Simulation summary

fcc Cu (111)/rhombohedral ZnGeO3 (0001) interface | r²SCAN+rVV10 (remark: this method failed a lab check: work of separation) | separation work: 1.07 J m-2
bcc K (100)/rock-salt KH (100) interface | r²SCAN+rVV10 (remark: this method failed a lab check: work of separation) | separation work: 0.108 J m-2
trigonal MgCl2 (0001)/orthorhombic Bi2S3 (100) interface | r²SCAN+rVV10 | separation work: 0.153 J m-2 | shortest interfacial contact distance: 3.27 Å | interface dipole (ID): -0.0429 eV
Im-3m W(110) on P63/mmc YSF(0001) | r²SCAN+rVV10 (remark: this method failed a lab check: work of separation) | separation work: 0.854 J m-2